DFT results

## ZrSi₃O₈ (Cmmm, no. 65), (100) surface plane, 9.1 Å thick layer
SevenNet-l3i5+D3(BJ) (machine-learned potential) results
surface energy γ: 1.44 J/m2

## OsGa₃ (P4₂/mnm, no. 136), (001) surface plane, 16.9 Å thick layer
DFT-PBEsol results
surface energy γ: 2.13 J/m2